First-principles data

r2SCAN+rVV10 gives Ca2BC2N2(CN) (Cm) a magnetization M of 0.0 μB/atom. r²SCAN predicts that CoFe₅P₃ (Amm2, No. 38) has a magnetization M of 0.9 μB/atom. r²SCAN gives Mn3PtBe (I4mm) (remark: the magnetic order is undecided) a magnetization M of 0.0 μB/atom. GGA-PBE gives In₂Au₄K (I4/mcm, No. 140) a magnetization M of 0.0 μB/atom. r²SCAN gives Ga₃Fe₆As (P6̄m2, No. 187) (remark: the magnetic order is undecided) a magnetization M of 0.0 μB/atom. r²SCAN predicts that NaGdTe2 (R-3m) has a magnetization M of 0.0 μB/atom. r2SCAN+D4 predicts that P4S4 (R3m) has a magnetization M of 0.0 μB/atom. r²SCAN gives TlCs₂BF₆ (Fm3̄m, No. 225) a magnetization M of 0.0 μB/atom. r²SCAN gives LaLu2BiO6 (Pmn21) a magnetization M of 0.0 μB/atom. GGA-PBE gives β-CrPO4 (Cmcm) a magnetization M of 0.0 μB/atom. r²SCAN gives Th₂GeSi (Cm, No. 8) a magnetization M of 0.0 μB/atom. In experiments on Ni2Gd (Fd-3m), the saturation moment per atom is 2.37 μB (cubic, low temperature, magnetization). r²SCAN predicts that C15 Ni₂Gd has a magnetization M of 2.4 μB/atom. r²SCAN predicts that SnTlS₂ (C2/m, No. 12) has a magnetization M of 0.0 μB/atom. GGA-PBE predicts that selenium (I4₁/acd, No. 142) has a magnetization M of 0.0 μB/atom. r2SCAN+D4 gives C5H5NBrCl (P-1) a magnetization M of 0.0 μB/atom. r²SCAN predicts that Cu₄Pt₃Pd₄ (R3̄m, No. 166) (remark: the magnetic order is undecided) has a magnetization M of 0.1 μB/atom. vdW-DF-cx predicts that HfGePo₂Te₂ (Cm, No. 8) has a magnetization M of 0.0 μB/atom. r2SCAN+D3 predicts that VLiNa₂O₄ (I4̄2m, No. 121) has a magnetization M of 0.0 μB/atom. HSE06+D3 gives Mg₂TeSe (R32, No. 155) a magnetization M of 0.0 μB/atom. r2SCANh gives Bi₂Sr₂Ba₂O₉ (P3̄m1, No. 164) a magnetization M of 0.0 μB/atom. r²SCAN gives FeNb (Pm3̄m, No. 221) a magnetization M of 0.5 μB/atom. r2SCAN+U predicts that Cr₇Fe₅Li₁₀O₂₆ (P1, No. 1) (remark: the magnetic order is undecided) has a magnetization M of 0.5 μB/atom. r2SCAN+rVV10 predicts that mercury(II) cyanamide (P2₁/c, No. 14) has a magnetization M of 0.0 μB/atom. r²SCAN predicts that ScLu₃O₆ (R3, No. 146) has a magnetization M of 0.0 μB/atom.